Computed values

Y3AlN4 (Pm-3m)
functional: HSE06
remark: doubtful: the cell and its end members may not have kept one structure
E_mix (ref. YN and AlN, both Fm-3m): 316.1 meV per atom

tetragonal AlN2Y (P4/mmm, tetragonal)
functional: WC
remark: doubtful: it includes the strain energy of another functional's geometry
E_mix (ref. YN and AlN, both Fm-3m): 454.5 meV per atom

cubic Al3N4Y (Pm-3m, cubic)
functional: HSE06
remark: doubtful: the cell and its end members may not have kept one structure
E_mix (ref. YN and AlN, both Fm-3m): 489.8 meV per atom